Relaxed structures from a DFT study of an adatom of N on free-standing monolayer WSi2N4

They can include metastable forms and reference structures, such as a clean host or a free molecule. Learned potentials proposed many of the starting structures, and made any amorphous part.

A slab (N145Si72W36, net moment 1 μB), relaxed in rev-vdW-DF2:
253
Lattice="17.4433 0 0 -8.7216 15.1063 0 0 0 23" pbc="T T F"
N 1.452 0.838 7.403
N 4.359 0.839 7.395
N 7.268 0.839 7.393
N 10.177 0.839 7.395
N 13.084 0.838 7.403
N 15.99 0.835 7.412
N -0.001 3.353 7.4
N 2.906 3.356 7.393
N 5.814 3.356 7.39
N 8.722 3.356 7.39
N 11.63 3.356 7.393
N 14.537 3.353 7.4
N -1.454 5.873 7.394
N 1.453 5.873 7.393
N 4.36 5.874 7.39
N 7.268 5.874 7.388
N 10.176 5.874 7.39
N 13.083 5.873 7.393
N -2.907 8.392 7.394
N 0 8.392 7.394
N 2.907 8.393 7.391
N 5.814 8.392 7.39
N 8.722 8.392 7.39
N 11.629 8.393 7.391
N -4.362 10.911 7.395
N -1.454 10.911 7.394
N 1.455 10.911 7.395
N 4.363 10.912 7.399
N 7.268 10.911 7.399
N 10.173 10.912 7.399
N -5.818 13.429 7.401
N -2.908 13.428 7.395
N 0.001 13.428 7.395
N 2.911 13.429 7.401
N 5.817 13.429 7.41
N 8.719 13.429 7.41
Si -0.001 1.676 7.904
Si 2.906 1.678 7.893
Si 5.814 1.678 7.889
Si 8.722 1.678 7.889
Si 11.63 1.678 7.893
Si 14.537 1.676 7.904
Si -1.454 4.195 7.892
Si 1.453 4.195 7.891
Si 4.36 4.195 7.888
Si 7.268 4.196 7.886
Si 10.176 4.195 7.888
Si 13.083 4.195 7.891
Si -2.907 6.714 7.89
Si 0 6.714 7.89
Si 2.907 6.714 7.888
Si 5.814 6.713 7.886
Si 8.722 6.713 7.886
Si 11.629 6.714 7.888
Si -4.361 9.232 7.89
Si -1.454 9.232 7.891
Si 1.454 9.232 7.89
Si 4.361 9.232 7.889
Si 7.268 9.231 7.888
Si 10.175 9.232 7.889
Si -2.908 11.75 7.892
Si 0.001 11.75 7.892
Si 5.816 11.75 7.903
Si 8.72 11.75 7.903
Si -5.816 11.75 7.895
Si 2.909 11.75 7.895
Si -7.271 14.267 7.905
Si -4.362 14.267 7.893
Si -1.454 14.267 7.891
Si 1.455 14.267 7.893
Si 4.364 14.267 7.905
Si 7.268 14.266 7.916
N -0.002 1.673 9.648
N 2.905 1.679 9.637
N 5.814 1.678 9.633
N 8.722 1.678 9.633
N 11.631 1.679 9.637
N 14.538 1.673 9.648
N -1.454 4.197 9.636
N 1.454 4.196 9.635
N 4.361 4.195 9.631
N 7.268 4.195 9.63
N 10.175 4.195 9.631
N 13.082 4.195 9.635
N -2.907 6.714 9.634
N 0 6.714 9.634
N 2.907 6.714 9.631
N 5.814 6.712 9.629
N 8.722 6.712 9.629
N 11.63 6.714 9.631
N -4.361 9.232 9.634
N -1.454 9.232 9.634
N 1.454 9.232 9.634
N 4.36 9.231 9.632
N 7.268 9.229 9.631
N 10.176 9.231 9.632
N -5.815 11.75 9.638
N -2.908 11.75 9.635
N 0.001 11.75 9.635
N 2.908 11.75 9.638
N 5.818 11.753 9.645
N 8.718 11.753 9.645
N -7.276 14.268 9.649
N -4.363 14.268 9.637
N -1.454 14.267 9.634
N 1.455 14.268 9.637
N 4.368 14.268 9.649
N 7.268 14.264 9.664
W 2.906 0.001 10.891
W 5.815 0 10.887
W 8.722 0 10.887
W 11.63 0.001 10.891
W -1.454 2.524 10.889
W 1.456 2.52 10.89
W 4.361 2.518 10.887
W 7.268 2.517 10.885
W 10.175 2.518 10.887
W 13.081 2.52 10.89
W -2.908 5.038 10.888
W 0.001 5.038 10.888
W 2.909 5.036 10.885
W 5.815 5.034 10.883
W 8.721 5.034 10.883
W 11.627 5.036 10.885
W -4.361 7.554 10.886
W -1.454 7.554 10.887
W 1.454 7.554 10.886
W 4.361 7.551 10.883
W 7.268 7.55 10.882
W 10.175 7.551 10.883
W -5.815 10.07 10.888
W -2.907 10.071 10.887
W 0 10.071 10.887
W 2.907 10.07 10.888
W 5.815 10.066 10.885
W 8.721 10.066 10.885
W -7.268 12.587 10.894
W -4.361 12.589 10.89
W -1.454 12.589 10.888
W 1.454 12.589 10.89
W 4.361 12.587 10.894
W 7.268 12.591 10.917
W 5.822 15.099 10.918
W 8.714 15.099 10.918
N -0.006 1.688 12.143
N 2.91 1.681 12.144
N 5.815 1.679 12.139
N 8.721 1.679 12.139
N 11.626 1.68 12.144
N 14.542 1.688 12.143
N -1.454 4.201 12.144
N 1.458 4.202 12.141
N 4.363 4.197 12.137
N 7.268 4.196 12.136
N 10.173 4.197 12.137
N 13.078 4.202 12.141
N -2.908 6.716 12.141
N 0.001 6.716 12.141
N 2.909 6.714 12.137
N 5.815 6.711 12.135
N 8.721 6.711 12.135
N 11.627 6.714 12.137
N -4.361 9.231 12.14
N -1.454 9.233 12.14
N 1.454 9.231 12.14
N 4.361 9.226 12.137
N 7.268 9.224 12.137
N 10.175 9.226 12.137
N -5.813 11.747 12.144
N -2.907 11.75 12.141
N -0.001 11.75 12.141
N 2.905 11.747 12.144
N 5.809 11.733 12.141
N 8.727 11.733 12.141
N -7.26 14.267 12.147
N -4.359 14.269 12.141
N -1.454 14.268 12.14
N 1.451 14.269 12.141
N 4.353 14.267 12.147
N 7.268 14.261 12.224
Si 0.062 1.742 13.857
Si 2.917 1.681 13.887
Si 5.817 1.679 13.882
Si 8.719 1.679 13.882
Si 11.619 1.681 13.887
Si 14.474 1.742 13.857
Si -1.454 4.214 13.886
Si 1.47 4.221 13.884
Si 4.366 4.199 13.881
Si 7.268 4.196 13.88
Si 10.17 4.199 13.881
Si 13.066 4.221 13.884
Si -2.909 6.723 13.884
Si 0.002 6.723 13.884
Si 2.912 6.72 13.88
Si 5.816 6.712 13.879
Si 8.72 6.712 13.879
Si 11.624 6.72 13.88
Si -4.36 9.234 13.884
Si -1.454 9.236 13.884
Si 1.453 9.234 13.884
Si 4.357 9.223 13.881
Si 7.268 9.224 13.881
Si 10.179 9.223 13.881
Si -5.812 11.746 13.889
Si 2.904 11.746 13.889
Si 5.801 11.722 13.88
Si 8.735 11.722 13.88
Si -2.906 11.75 13.885
Si -0.001 11.75 13.885
Si -7.26 14.255 13.887
Si -4.356 14.266 13.885
Si -1.454 14.267 13.883
Si 1.448 14.266 13.885
Si 4.353 14.255 13.887
Si 7.268 14.217 14.078
N 15.99 0.95 14.334
N 1.455 0.844 14.382
N 4.365 0.84 14.383
N 7.268 0.84 14.38
N 10.171 0.84 14.383
N 13.081 0.844 14.382
N 0.016 3.394 14.387
N 2.912 3.362 14.381
N 5.816 3.357 14.379
N 8.72 3.357 14.379
N 11.624 3.362 14.381
N 14.52 3.394 14.387
N -1.454 5.887 14.384
N 1.459 5.89 14.382
N 4.362 5.876 14.377
N 7.268 5.873 14.377
N 10.174 5.875 14.377
N 13.077 5.89 14.382
N -2.906 8.398 14.382
N -0.001 8.398 14.382
N 2.905 8.391 14.38
N 5.813 8.387 14.377
N 8.723 8.387 14.377
N 11.631 8.391 14.38
N -4.357 10.91 14.383
N -1.454 10.912 14.382
N 1.45 10.91 14.383
N 4.349 10.891 14.383
N 7.268 10.899 14.376
N 10.187 10.891 14.383
N -5.802 13.427 14.385
N -2.904 13.428 14.382
N -0.003 13.428 14.382
N 2.895 13.427 14.385
N 5.758 13.373 14.377
N 8.778 13.373 14.377
N 15.99 0.124 15.612

A slab (N145Si72W36, charge -1, net moment 2 μB), relaxed in r2SCAN+rVV10:
253
Lattice="17.354 0 0 -8.677 15.029 0 0 0 23" pbc="T T F"
N 1.446 0.835 6.903
N 4.338 0.835 6.903
N 7.231 0.835 6.904
N 10.123 0.835 6.903
N 13.015 0.835 6.903
N 15.908 0.84 6.888
N 0 3.341 6.901
N 2.892 3.34 6.904
N 5.785 3.34 6.904
N 8.677 3.34 6.904
N 11.569 3.34 6.904
N 14.461 3.341 6.901
N -1.446 5.845 6.902
N 1.446 5.845 6.903
N 4.339 5.844 6.904
N 7.231 5.845 6.904
N 10.123 5.844 6.904
N 13.015 5.845 6.903
N -2.892 8.349 6.902
N 0 8.349 6.902
N 2.892 8.349 6.903
N 5.785 8.349 6.903
N 8.677 8.349 6.903
N 11.569 8.349 6.903
N -4.338 10.854 6.902
N -1.446 10.854 6.902
N 1.446 10.854 6.902
N 4.338 10.854 6.901
N 7.231 10.854 6.902
N 10.124 10.854 6.901
N -5.784 13.359 6.901
N -2.892 13.359 6.903
N 0 13.359 6.903
N 2.891 13.359 6.901
N 5.781 13.357 6.887
N 8.681 13.357 6.887
Si -0.002 1.669 7.405
Si 2.89 1.669 7.404
Si 5.784 1.669 7.403
Si 8.678 1.669 7.403
Si 11.571 1.669 7.404
Si 14.463 1.669 7.405
Si -1.446 4.174 7.402
Si 1.445 4.174 7.403
Si 4.338 4.174 7.403
Si 7.231 4.175 7.403
Si 10.124 4.174 7.403
Si 13.017 4.174 7.403
Si -2.892 6.679 7.402
Si 0 6.679 7.402
Si 2.892 6.68 7.402
Si 5.785 6.681 7.403
Si 8.677 6.681 7.403
Si 11.57 6.68 7.402
Si -4.339 9.185 7.402
Si -1.446 9.184 7.402
Si 1.446 9.185 7.402
Si 4.339 9.186 7.403
Si 7.231 9.187 7.404
Si 10.123 9.186 7.403
Si -5.786 11.69 7.402
Si -2.893 11.689 7.402
Si 0 11.689 7.402
Si 2.893 11.69 7.402
Si 5.785 11.691 7.405
Si 8.677 11.691 7.405
Si -7.233 14.193 7.405
Si -4.34 14.194 7.403
Si -1.446 14.194 7.402
Si 1.448 14.194 7.403
Si 4.341 14.193 7.405
Si 7.231 14.194 7.378
N -0.003 1.67 9.133
N 2.892 1.67 9.134
N 5.784 1.67 9.134
N 8.677 1.67 9.134
N 11.57 1.67 9.135
N 14.465 1.67 9.133
N -1.446 4.176 9.132
N 1.446 4.174 9.133
N 4.338 4.174 9.134
N 7.231 4.175 9.134
N 10.123 4.174 9.134
N 13.016 4.174 9.133
N -2.892 6.68 9.133
N 0 6.68 9.133
N 2.892 6.68 9.133
N 5.785 6.68 9.134
N 8.677 6.68 9.134
N 11.57 6.68 9.133
N -4.338 9.184 9.133
N -1.446 9.184 9.133
N 1.446 9.184 9.133
N 4.339 9.185 9.133
N 7.231 9.185 9.134
N 10.122 9.185 9.133
N -5.784 11.689 9.132
N -2.892 11.689 9.133
N 0 11.689 9.133
N 2.891 11.689 9.132
N 5.782 11.692 9.133
N 8.679 11.692 9.133
N -7.232 14.191 9.133
N -4.34 14.194 9.133
N -1.446 14.194 9.133
N 1.447 14.194 9.133
N 4.34 14.191 9.133
N 7.231 14.194 9.099
W 2.887 -0.001 10.385
W 5.783 -0.001 10.384
W 8.678 -0.001 10.384
W 11.574 -0.001 10.385
W -1.446 2.503 10.384
W 1.443 2.501 10.385
W 4.337 2.504 10.385
W 7.231 2.505 10.385
W 10.125 2.504 10.385
W 13.018 2.501 10.385
W -2.892 5.009 10.384
W 0 5.009 10.384
W 2.891 5.009 10.384
W 5.784 5.01 10.385
W 8.677 5.01 10.385
W 11.57 5.009 10.384
W -4.338 7.515 10.384
W -1.446 7.514 10.384
W 1.446 7.515 10.384
W 4.339 7.516 10.384
W 7.231 7.517 10.385
W 10.123 7.516 10.384
W -5.785 10.02 10.384
W -2.892 10.019 10.384
W 0 10.019 10.384
W 2.893 10.02 10.384
W 5.787 10.024 10.385
W 8.675 10.024 10.385
W -7.233 12.525 10.384
W -4.34 12.524 10.384
W -1.446 12.524 10.384
W 1.447 12.524 10.384
W 4.34 12.525 10.384
W 7.231 12.553 10.382
W 5.81 15.015 10.383
W 8.652 15.015 10.382
N -0.01 1.662 11.638
N 2.89 1.669 11.637
N 5.784 1.669 11.635
N 8.677 1.669 11.635
N 11.571 1.669 11.636
N 14.472 1.662 11.638
N -1.446 4.176 11.634
N 1.446 4.175 11.634
N 4.338 4.175 11.635
N 7.231 4.175 11.635
N 10.124 4.175 11.635
N 13.015 4.175 11.634
N -2.892 6.68 11.635
N 0 6.68 11.635
N 2.892 6.68 11.634
N 5.784 6.68 11.635
N 8.677 6.68 11.635
N 11.569 6.68 11.634
N -4.338 9.184 11.635
N -1.446 9.184 11.635
N 1.446 9.184 11.635
N 4.338 9.184 11.634
N 7.231 9.187 11.636
N 10.123 9.184 11.634
N -5.783 11.688 11.633
N -2.892 11.689 11.635
N 0 11.689 11.635
N 2.891 11.688 11.634
N 5.787 11.702 11.638
N 8.675 11.702 11.638
N -7.243 14.189 11.638
N -4.338 14.194 11.634
N -1.446 14.194 11.634
N 1.446 14.194 11.634
N 4.351 14.189 11.638
N 7.231 14.194 11.581
Si -0.012 1.653 13.364
Si 2.885 1.666 13.37
Si 5.782 1.668 13.368
Si 8.679 1.668 13.368
Si 11.576 1.666 13.369
Si 14.473 1.654 13.365
Si -1.446 4.169 13.368
Si 1.442 4.171 13.366
Si 4.336 4.173 13.368
Si 7.231 4.175 13.368
Si 10.125 4.174 13.368
Si 13.019 4.171 13.366
Si -2.892 6.678 13.368
Si 0 6.678 13.368
Si 2.892 6.68 13.367
Si 5.784 6.682 13.368
Si 8.677 6.682 13.368
Si 11.57 6.68 13.367
Si -4.34 9.186 13.368
Si -1.446 9.184 13.368
Si 1.447 9.185 13.368
Si 4.34 9.19 13.366
Si 7.231 9.193 13.37
Si 10.122 9.19 13.366
Si -5.79 11.692 13.367
Si -2.894 11.69 13.368
Si 0.002 11.69 13.368
Si 2.897 11.692 13.367
Si 5.793 11.707 13.365
Si 8.668 11.708 13.365
Si -7.251 14.192 13.365
Si -4.344 14.192 13.366
Si -1.446 14.193 13.367
Si 1.451 14.192 13.366
Si 4.358 14.192 13.365
N 1.441 0.832 13.868
N 4.337 0.835 13.864
N 7.231 0.835 13.864
N 10.125 0.835 13.864
N 13.02 0.832 13.868
N 15.908 0.868 13.932
N 0.001 3.337 13.857
N 2.891 3.339 13.864
N 5.784 3.34 13.864
N 8.677 3.34 13.864
N 11.57 3.339 13.864
N 14.461 3.337 13.858
N -1.446 5.844 13.864
N 1.446 5.844 13.864
N 4.338 5.845 13.864
N 7.231 5.845 13.864
N 10.123 5.845 13.864
N 13.015 5.844 13.864
N -2.893 8.349 13.864
N 0 8.349 13.864
N 2.893 8.35 13.864
N 11.569 8.35 13.864
N 5.785 8.351 13.864
N 8.676 8.351 13.864
N -4.339 10.855 13.864
N -1.446 10.854 13.864
N 1.447 10.855 13.864
N 4.341 10.855 13.857
N 7.231 10.86 13.868
N 10.12 10.855 13.857
N 5.756 13.343 13.932
N 8.706 13.343 13.932
N -5.786 13.361 13.857
N -2.893 13.36 13.864
N 0 13.36 13.864
N 2.894 13.361 13.857
Si 7.231 14.194 14.33
N 7.231 14.195 16.113

A slab (N145Si72W36, charge -1, net moment 2 μB), relaxed in rev-vdW-DF2:
253
Lattice="17.4433 0 0 -8.7216 15.1063 0 0 0 23" pbc="T T F"
N 1.454 0.839 6.884
N 4.361 0.839 6.884
N 7.268 0.839 6.885
N 10.175 0.839 6.884
N 13.083 0.839 6.884
N 15.99 0.844 6.868
N 0 3.358 6.882
N 2.907 3.357 6.884
N 5.814 3.357 6.885
N 8.722 3.357 6.885
N 11.629 3.357 6.885
N 14.536 3.358 6.882
N -1.454 5.875 6.882
N 1.454 5.875 6.884
N 4.361 5.875 6.885
N 7.268 5.875 6.885
N 10.175 5.875 6.885
N 13.082 5.875 6.884
N -2.907 8.392 6.883
N 0 8.392 6.883
N 2.907 8.392 6.884
N 5.815 8.392 6.884
N 8.722 8.392 6.884
N 11.629 8.392 6.883
N -4.36 10.91 6.882
N -1.454 10.91 6.883
N 1.453 10.91 6.882
N 4.36 10.909 6.882
N 7.268 10.91 6.884
N 10.176 10.909 6.882
N -5.814 13.428 6.882
N -2.907 13.428 6.883
N 0 13.428 6.883
N 2.906 13.428 6.882
N 5.81 13.425 6.868
N 8.726 13.426 6.868
Si -0.002 1.677 7.391
Si 2.905 1.677 7.39
Si 5.813 1.678 7.388
Si 8.723 1.678 7.388
Si 11.631 1.677 7.39
Si 14.538 1.677 7.391
Si -1.454 4.195 7.387
Si 1.452 4.195 7.388
Si 4.36 4.196 7.388
Si 7.268 4.196 7.388
Si 10.176 4.196 7.388
Si 13.084 4.195 7.388
Si -2.907 6.714 7.387
Si 0 6.714 7.387
Si 2.907 6.714 7.388
Si 5.814 6.715 7.388
Si 8.722 6.715 7.388
Si 11.629 6.714 7.387
Si -4.361 9.232 7.387
Si -1.454 9.232 7.387
Si 1.454 9.232 7.387
Si 4.361 9.234 7.388
Si 7.268 9.234 7.39
Si 10.175 9.233 7.388
Si -5.815 11.75 7.387
Si -2.908 11.749 7.387
Si 0 11.749 7.387
Si 2.908 11.75 7.387
Si 5.815 11.752 7.391
Si 8.721 11.752 7.391
Si -7.27 14.266 7.391
Si -4.362 14.266 7.388
Si -1.454 14.267 7.388
Si 1.455 14.266 7.388
Si 4.363 14.266 7.391
Si 7.268 14.267 7.363
N -0.003 1.679 9.128
N 2.906 1.678 9.129
N 5.814 1.679 9.129
N 8.722 1.679 9.129
N 11.629 1.678 9.13
N 14.54 1.679 9.128
N -1.454 4.198 9.127
N 1.453 4.195 9.128
N 4.361 4.196 9.129
N 7.268 4.196 9.129
N 10.176 4.196 9.129
N 13.083 4.195 9.128
N -2.907 6.714 9.128
N 0 6.714 9.128
N 2.907 6.714 9.128
N 5.815 6.714 9.129
N 8.721 6.714 9.129
N 11.629 6.714 9.128
N -4.36 9.231 9.128
N -1.454 9.232 9.128
N 1.453 9.231 9.128
N 4.361 9.232 9.128
N 7.268 9.232 9.129
N 10.175 9.232 9.128
N -5.813 11.749 9.127
N -2.907 11.749 9.128
N 0 11.749 9.128
N 2.906 11.749 9.127
N 5.812 11.752 9.128
N 8.724 11.752 9.128
N -7.27 14.264 9.128
N -4.362 14.267 9.128
N -1.454 14.267 9.128
N 1.455 14.267 9.128
N 4.362 14.264 9.128
N 7.268 14.267 9.094
W 2.903 -0.001 10.383
W 5.813 -0.001 10.381
W 8.723 -0.001 10.381
W 11.633 -0.001 10.383
W -1.454 2.516 10.381
W 1.451 2.514 10.383
W 4.359 2.517 10.383
W 7.268 2.517 10.382
W 10.177 2.517 10.383
W 13.085 2.514 10.383
W -2.907 5.035 10.381
W 0 5.035 10.381
W 2.906 5.035 10.381
W 5.814 5.036 10.382
W 8.722 5.036 10.382
W 11.63 5.035 10.381
W -4.361 7.553 10.381
W -1.454 7.553 10.381
W 1.453 7.553 10.381
W 4.361 7.554 10.381
W 7.268 7.555 10.383
W 10.175 7.554 10.381
W -5.815 10.072 10.381
W -2.907 10.071 10.381
W 0 10.071 10.381
W 2.908 10.072 10.381
W 5.816 10.075 10.383
W 8.72 10.075 10.383
W -7.269 12.589 10.381
W -4.362 12.589 10.381
W -1.454 12.588 10.381
W 1.454 12.589 10.381
W 4.362 12.589 10.381
W 7.268 12.618 10.38
W 5.84 15.092 10.38
W 8.696 15.092 10.38
N -0.01 1.67 11.637
N 2.905 1.677 11.636
N 5.814 1.678 11.635
N 8.722 1.678 11.635
N 11.631 1.677 11.636
N 14.546 1.67 11.638
N -1.453 4.198 11.634
N 1.454 4.197 11.634
N 4.36 4.196 11.635
N 7.268 4.196 11.635
N 10.176 4.196 11.635
N 13.082 4.197 11.634
N -2.907 6.714 11.634
N 0 6.714 11.634
N 2.907 6.714 11.634
N 5.814 6.714 11.635
N 8.722 6.714 11.635
N 11.629 6.714 11.634
N -4.36 9.232 11.634
N -1.454 9.232 11.634
N 1.453 9.232 11.634
N 4.361 9.231 11.634
N 7.268 9.234 11.636
N 10.175 9.231 11.634
N -5.812 11.748 11.633
N -2.907 11.749 11.634
N 0 11.749 11.634
N 2.905 11.748 11.634
N 5.817 11.762 11.638
N 8.72 11.762 11.638
N -7.28 14.262 11.638
N -4.36 14.267 11.634
N -1.454 14.267 11.634
N 1.453 14.267 11.634
N 4.373 14.262 11.638
N 7.268 14.267 11.586
Si -0.011 1.662 13.373
Si 2.9 1.674 13.379
Si 5.812 1.677 13.377
Si 8.724 1.677 13.377
Si 11.636 1.674 13.378
Si 14.547 1.663 13.374
Si -1.454 4.191 13.378
Si 1.449 4.193 13.375
Si 4.358 4.195 13.377
Si 7.268 4.196 13.377
Si 10.178 4.195 13.377
Si 13.086 4.193 13.375
Si -2.907 6.712 13.377
Si 0 6.712 13.377
Si 2.906 6.714 13.377
Si 5.814 6.717 13.377
Si 8.722 6.717 13.377
Si 11.63 6.714 13.377
Si -4.362 9.233 13.377
Si -1.454 9.232 13.377
Si 1.455 9.233 13.377
Si 4.362 9.237 13.375
Si 7.268 9.24 13.379
Si 10.174 9.237 13.375
Si -2.909 11.75 13.377
Si 0.002 11.75 13.377
Si -5.819 11.752 13.377
Si 2.912 11.752 13.377
Si 5.823 11.767 13.374
Si 8.713 11.767 13.374
Si -7.288 14.265 13.373
Si -4.366 14.265 13.375
Si -1.454 14.266 13.376
Si 1.459 14.265 13.375
Si 4.38 14.265 13.374
N 1.449 0.837 13.881
N 4.359 0.839 13.878
N 7.268 0.839 13.877
N 10.177 0.839 13.878
N 13.087 0.837 13.881
N 15.989 0.874 13.942
N 0.001 3.354 13.871
N 2.906 3.356 13.877
N 5.814 3.357 13.878
N 8.722 3.357 13.878
N 11.63 3.356 13.877
N 14.535 3.355 13.871
N -1.454 5.874 13.878
N 1.454 5.874 13.877
N 4.361 5.875 13.878
N 7.268 5.875 13.878
N 10.175 5.875 13.877
N 13.082 5.874 13.878
N -2.907 8.392 13.878
N 0 8.392 13.878
N 2.908 8.392 13.877
N 5.815 8.394 13.878
N 8.721 8.394 13.877
N 11.628 8.392 13.877
N -4.361 10.911 13.878
N -1.454 10.91 13.878
N 1.454 10.911 13.878
N 4.363 10.91 13.871
N 7.268 10.916 13.881
N 10.173 10.91 13.871
N -5.816 13.43 13.871
N -2.907 13.428 13.877
N 0 13.428 13.877
N 2.909 13.43 13.871
N 5.785 13.411 13.942
N 8.751 13.411 13.943
Si 7.268 14.267 14.348
N 7.269 14.268 16.132

A slab (N145Si72W36, charge -2, net moment 1 μB), relaxed in rev-vdW-DF2:
253
Lattice="17.4433 0 0 -8.7216 15.1063 0 0 0 23" pbc="T T F"
N 1.453 0.839 6.776
N 4.36 0.839 6.777
N 7.268 0.839 6.776
N 10.175 0.839 6.776
N 13.082 0.839 6.775
N 15.99 0.846 6.754
N 0 3.358 6.774
N 2.906 3.356 6.777
N 5.814 3.356 6.776
N 8.721 3.356 6.775
N 11.629 3.356 6.776
N 14.536 3.358 6.773
N -1.454 5.875 6.774
N 1.453 5.874 6.775
N 4.36 5.874 6.775
N 7.268 5.874 6.775
N 10.175 5.874 6.774
N 13.083 5.875 6.774
N -2.907 8.393 6.774
N 0 8.392 6.774
N 2.907 8.392 6.775
N 5.814 8.392 6.775
N 8.721 8.392 6.775
N 11.629 8.392 6.774
N -4.36 10.91 6.774
N -1.454 10.91 6.775
N 1.453 10.91 6.775
N 4.359 10.909 6.773
N 7.268 10.91 6.774
N 10.177 10.909 6.772
N -5.814 13.427 6.774
N -2.907 13.428 6.776
N 0 13.428 6.776
N 2.906 13.427 6.774
N 5.809 13.425 6.754
N 8.727 13.425 6.754
Si -0.003 1.676 7.292
Si 2.903 1.676 7.292
Si 5.813 1.677 7.287
Si 8.723 1.677 7.287
Si 11.632 1.676 7.29
Si 14.539 1.677 7.291
Si -1.454 4.194 7.288
Si 1.451 4.194 7.288
Si 4.359 4.195 7.287
Si 7.268 4.196 7.286
Si 10.177 4.195 7.286
Si 13.085 4.194 7.287
Si -2.907 6.713 7.285
Si 0 6.713 7.286
Si 2.906 6.714 7.286
Si 5.814 6.715 7.286
Si 8.722 6.715 7.285
Si 11.629 6.714 7.285
Si -4.361 9.232 7.285
Si -1.454 9.232 7.285
Si 1.454 9.232 7.286
Si 4.361 9.234 7.287
Si 7.268 9.235 7.289
Si 10.175 9.234 7.286
Si -2.908 11.749 7.286
Si 0.001 11.749 7.286
Si -5.816 11.75 7.288
Si 2.909 11.75 7.288
Si 5.815 11.753 7.29
Si 8.721 11.752 7.29
Si -7.271 14.266 7.292
Si -4.364 14.266 7.289
Si -1.454 14.266 7.287
Si 1.456 14.266 7.289
Si 4.364 14.266 7.291
Si 7.268 14.267 7.255
N -0.003 1.679 9.025
N 2.905 1.677 9.028
N 5.813 1.678 9.025
N 8.722 1.678 9.024
N 11.63 1.677 9.026
N 14.539 1.68 9.023
N -1.454 4.197 9.024
N 1.452 4.195 9.025
N 4.36 4.195 9.024
N 7.268 4.196 9.023
N 10.175 4.195 9.023
N 13.083 4.196 9.023
N -2.907 6.715 9.023
N 0 6.715 9.024
N 2.906 6.714 9.023
N 5.814 6.714 9.023
N 8.721 6.714 9.023
N 11.63 6.714 9.022
N -4.36 9.232 9.023
N -1.454 9.232 9.023
N 1.453 9.232 9.024
N 4.361 9.233 9.024
N 7.268 9.232 9.024
N 10.175 9.233 9.023
N -5.814 11.749 9.024
N -2.907 11.749 9.024
N 0 11.749 9.024
N 2.907 11.749 9.024
N 5.812 11.752 9.022
N 8.724 11.751 9.022
N -7.269 14.264 9.025
N -4.363 14.266 9.026
N -1.454 14.266 9.024
N 1.456 14.266 9.025
N 4.362 14.264 9.024
N 7.268 14.268 8.978
W 8.724 -0.002 10.278
W 1.448 2.513 10.283
W 4.358 2.516 10.279
W 7.268 2.517 10.277
W 10.178 2.516 10.278
W 13.086 2.514 10.28
W 15.989 2.514 10.282
W -2.907 5.034 10.278
W -0.001 5.034 10.278
W 2.905 5.035 10.277
W 5.814 5.035 10.277
W 8.722 5.035 10.276
W 11.63 5.035 10.276
W -4.361 7.553 10.277
W -1.454 7.553 10.278
W 1.453 7.554 10.278
W 4.361 7.555 10.277
W 7.268 7.556 10.277
W 10.175 7.555 10.276
W -5.815 10.072 10.277
W -2.907 10.071 10.278
W 0 10.071 10.278
W 2.908 10.072 10.278
W 5.816 10.077 10.28
W 8.72 10.076 10.279
W -4.363 12.588 10.279
W -1.454 12.588 10.278
W 1.456 12.589 10.279
W 4.365 12.591 10.282
W 7.268 12.62 10.272
W 10.171 12.59 10.281
W -5.822 15.104 10.284
W -2.909 15.105 10.278
W 2.915 15.104 10.282
W 5.842 15.091 10.274
W 8.694 15.09 10.275
N -0.012 1.669 11.541
N 2.905 1.678 11.533
N 5.814 1.678 11.53
N 8.722 1.678 11.53
N 11.63 1.678 11.531
N 14.544 1.669 11.537
N -1.454 4.199 11.531
N 1.454 4.198 11.53
N 4.36 4.196 11.53
N 7.268 4.196 11.529
N 10.175 4.196 11.529
N 13.081 4.198 11.529
N -2.907 6.715 11.53
N 0 6.715 11.531
N 2.907 6.714 11.53
N 5.814 6.714 11.529
N 8.722 6.714 11.528
N 11.629 6.714 11.529
N -4.361 9.231 11.53
N -1.454 9.232 11.531
N 1.453 9.232 11.531
N 4.361 9.231 11.529
N 7.268 9.233 11.53
N 10.175 9.23 11.528
N -5.813 11.747 11.531
N -2.907 11.749 11.531
N 0 11.749 11.531
N 2.906 11.748 11.531
N 5.82 11.763 11.538
N 8.717 11.761 11.535
N -7.285 14.261 11.543
N -4.36 14.266 11.531
N -1.453 14.267 11.53
N 1.453 14.267 11.531
N 4.378 14.263 11.541
N 7.268 14.267 11.452
Si -0.032 1.641 13.293
Si 14.564 1.642 13.287
Si 2.889 1.668 13.277
Si 5.809 1.675 13.273
Si 8.727 1.675 13.272
Si 11.645 1.668 13.276
Si -1.454 4.183 13.278
Si 1.445 4.187 13.273
Si 4.355 4.193 13.272
Si 7.268 4.196 13.271
Si 10.18 4.193 13.271
Si 13.09 4.188 13.272
Si -2.907 6.711 13.273
Si 0 6.711 13.274
Si 2.907 6.716 13.272
Si 5.814 6.719 13.271
Si 8.722 6.719 13.271
Si 11.63 6.715 13.271
Si -4.364 9.235 13.273
Si -1.453 9.232 13.274
Si 1.458 9.235 13.274
Si 4.367 9.247 13.273
Si 10.171 9.244 13.271
Si 7.268 9.25 13.275
Si -5.828 11.756 13.278
Si -2.911 11.751 13.274
Si 0.005 11.751 13.274
Si 2.923 11.758 13.278
Si 5.837 11.807 13.29
Si 8.701 11.797 13.284
Si -7.325 14.255 13.297
Si -4.375 14.264 13.274
Si -1.453 14.265 13.273
Si 1.471 14.264 13.274
Si 4.425 14.256 13.296
N 1.448 0.836 13.778
N 4.358 0.839 13.774
N 7.268 0.839 13.775
N 10.178 0.839 13.774
N 13.087 0.837 13.778
N 0.001 3.354 13.767
N 2.905 3.355 13.774
N 5.814 3.356 13.774
N 8.722 3.356 13.774
N 11.63 3.355 13.773
N 14.533 3.354 13.765
N -1.454 5.874 13.775
N 1.455 5.874 13.775
N 4.361 5.874 13.774
N 7.268 5.875 13.773
N 10.175 5.874 13.773
N 13.081 5.874 13.774
N -2.908 8.393 13.775
N 0.001 8.393 13.776
N 2.91 8.394 13.774
N 5.816 8.394 13.773
N 8.72 8.394 13.772
N 11.627 8.393 13.774
N -4.363 10.911 13.775
N -1.453 10.911 13.776
N 1.457 10.912 13.776
N 4.37 10.915 13.767
N 7.268 10.914 13.778
N 10.168 10.911 13.765
N -5.82 13.43 13.769
N -2.908 13.429 13.775
N 0.003 13.429 13.775
N 2.916 13.432 13.768
N 15.984 0.864 13.86
N 5.818 13.424 13.871
N 8.728 13.412 13.866
Si 7.292 14.303 14.586
N 7.383 14.466 16.246
